Simulation summary

m-HfO<sub>2</sub>, pair made of a missing O atom and a Zr-on-Hf substitution (VO–ZrHf), charge +1, spin 1/2, on the O site with 3 Hf at a mean 2.08 Å, about C1 symmetry, nucleus: O with 3 Hf at 2.06 to 2.10 Å, 3.62 Å from the atom with the most spin | DD-PBE0 on HSE06 geometries | isotropic ¹⁷O hyperfine constant A<sub>iso</sub>: -10.0 MHz | ¹⁷O anisotropic hfi parameter (A∥ − a)/2: -2.97 MHz | eQV_zz/h at the ¹⁷O nucleus: 0.75 MHz | net spin within the atom's Voronoi cell: 0.042 electrons
antiferrodistortive SrTiO<sub>3</sub>, Au-on-Ti substitution (AuTi), charge 0, spin 1/2, about C1 symmetry, nucleus: O with 1 Ti at 1.87 Å, 1 Au at 2.14 Å and 3 Sr at 2.54 to 2.89 Å, 2.14 Å from the atom with the most spin | HSE06 (remark: this charge is never the stable one; some of the distortion may be the host's own) | isotropic ¹⁷O hyperfine constant A<sub>iso</sub>: -116 MHz | ¹⁷O anisotropic hfi parameter (A∥ − a)/2: -33.1 MHz | eQV_zz/h at the ¹⁷O nucleus: -5.45 MHz | nuclear quadrupole coupling asymmetry η: 0.05 | net spin within the atom's Voronoi cell: 0.203 electrons | spin-up minus spin-down s occupation in the atom's PAW sphere: 0.015 electrons
β-Ga2O3 [C2/m], Li on Ga's site next to Sn on Ga's site, charge 0, spin 1/2, on the Ga site with 6 O at a mean 2.00 Å and the Ga site with 6 O at a mean 2.00 Å, about C1 symmetry, nucleus: O with 3 Ga at 1.84 to 1.96 Å, 2.98 Å from the atom with the most spin | DD-PBE0 on HSE06 geometries | isotropic ¹⁷O hyperfine constant A<sub>iso</sub>: -6.09 MHz | ¹⁷O anisotropic hfi parameter (A∥ − a)/2: -4.67 MHz | eQV_zz/h at the ¹⁷O nucleus: 4.71 MHz | net spin within the atom's Voronoi cell: 0.024 electrons
monoclinic ZrO<sub>2</sub> [P2<sub>1</sub>/c, monoclinic], pair made of interstitial O and a Hf-on-Zr substitution (O<sub>i</sub>–Hf<sub>Zr</sub>), charge +1, spin 1/2, about C1 symmetry, nucleus: O with 3 Zr at 2.07 to 2.15 Å and 1 O at 2.23 Å, 2.23 Å from the atom with the most spin | r2SCAN on HSE06 geometries (remark: this charge is never the stable one; in a test radical the isotropic part was over 25% off the all-electron value) | isotropic ¹⁷O hyperfine constant A<sub>iso</sub>: -37.0 MHz | ¹⁷O anisotropic hfi parameter (A∥ − a)/2: -31.8 MHz